Calculations on FePbIn2Cl6 (space group R-3, no. 148) with PBEsol yield an atomic volume of 27 Å³/atom.

With LDA (VWN), we obtain for PbW3 (space group Pm-3n, no. 223) a N(E) within ~0.2 eV of EF of 0.598 states/eV per atom.

Calculations on NbMnO3 (space group R-3c, no. 167) (ferromagnetic) with r2SCAN yield a magnetization M of 0.8 Bohr magnetons per atom.

With PBEsol+DMFT, we obtain for Zr2FeIr2CoAl2 (space group P-4m2) a largest screened d-shell local moment in the paramagnetic phase of 0.611 μB, a maximum equal-time d-shell moment of 1.696 μB and a quasiparticle mass renormalization of 1.887.